Simulation summary

Compound & Symmetry & Functional & Result \\
\hline
Nb3S4 & P-3m1 & GFN1-xTB (tight binding) & near-Fermi-level density of states (DOS, window half-width ≈ 0.4 eV) 1.092 states/eV per atom \\
LaRhSi$_2$ & P2$_1$/m, no. 11 & r2SCAN+SOC & near-Fermi-level density of states (DOS, window half-width ≈ 0.2 eV) 0.612 states/eV per atom \\